Mo3Si [Pm-3n, cubic], freestanding 0.74 nm (111) film, 11-layer slab, Si-terminated on both sides | DFT-r2SCAN | electronic density of states at the Fermi energy, N(EF) 0.792 states/(eV atom)